Simulation summary

r2SCAN on r2SCAN+rVV10 geometries gives a surface Ru atom (bonded to H and 9 Ru, and to Ru of the adsorbate; 1.2 Å below the adsorbate-free surface's top heavy atom) beside intact adsorbed (benzene)(1,3-cyclohexadiene)ruthenium on Ru(0001), with a quarter layer of O in hcp hollows (2×2) (coverage 0.99 per nm²) (remark: partly dissociated, with a bond stretched by over 18%; at best metastable, as a reacted form is lower) a ground-state q_Bader(Ru) of -0.05 e and a final-state partial charge on Ru from Bader analysis, including the charge of the core hole of -0.34 e.